DFT results

Calculations on the (110) surface of Li2AgCd [F-43m] (6.9 Å film) with PBEsol yield a specific surface energy of 0.84 J/m^2.
Calculations on the (001) surface of Al2Si2O7 [C2/c] (8.8 Å film) with MACE-MPA-0 (machine-learned potential) yield a specific surface energy of 1.34 J/m^2.
With MACE-MPA-0 (machine-learned potential), we obtain for a (100)-oriented tetragonal TiZrPbSrO₆ surface [I4̄] (5.7 Å film) a specific surface energy of 0.63 J/m^2.
Calculations on the (101) surface of SrCo2As2 [I4/mmm] (11.1 Å film) with optB88-vdW (remark: doubtful: it includes the strain energy of another functional's geometry) yield a specific surface energy of 1.21 J/m^2.
Calculations on a (112̄0)-oriented rhombohedral HgCdSSe surface [R3m] (4.3 Å film) with PBE yield a specific surface energy of 0.16 J/m^2.
Calculations on a (100)-oriented tetragonal sodium iron arsenide surface [P4/nmm] (5.8 Å film) with LDA (remark: doubtful: it includes the strain energy of another functional's geometry) yield a specific surface energy of 1.18 J/m^2.
With PBEsol, we obtain for a (111)-oriented cubic Al₃Rh surface [Pm3̄m] (4.4 Å film) a specific surface energy of 1.03 J/m^2.
Calculations on a (100)-oriented orthorhombic NiRuGe₂ surface [Pmn2₁] (7.9 Å film) with PET-OMat-S (machine-learned potential) yield a specific surface energy of 1.41 J/m^2.
With LDA, we obtain for a (112̄0)-oriented hexagonal Ag₃Ge surface [P6̄m2] (4.3 Å film) a specific surface energy of 1.09 J/m^2.
With PBEsol, we obtain for a (110)-oriented CaF2-type cobalt disilicide surface (3.8 Å film) a specific surface energy of 1.87 J/m^2.
Calculations on a (0001)-oriented alpha-titanium surface (11.5 Å film) with r2SCAN yield a specific surface energy of 2.20 J/m^2. Experiment gives Ti (P63/mmc) a mean surface energy of 1.7 J/m².
With PBE, we obtain for a (101)-oriented tetragonal Pb₂Rh surface [I4/mcm] (8.9 Å film) a specific surface energy of 0.53 J/m^2.
With vdW-DF, we obtain for a (112̄0)-oriented rhombohedral Ti₂CN surface [R3̄m] (9.1 Å film) (remark: doubtful: it includes the strain energy of another functional's geometry) a specific surface energy of 3.19 J/m^2.
With PBE, we obtain for a (112̄0)-oriented hexagonal Ga₂Ca surface [P6₃/mmc] (4.5 Å film) a specific surface energy of 0.91 J/m^2.
Calculations on a (100)-oriented monoclinic Co₄Fe surface [C2/m] (10.7 Å film) with PBE (remark: doubtful: it includes the strain energy of another functional's geometry) yield a specific surface energy of 2.83 J/m^2.
With PBE, we obtain for a (101̄1)-oriented rhombohedral tetratin triphosphide surface [R3̄m] (6.9 Å film) a specific surface energy of 0.49 J/m^2.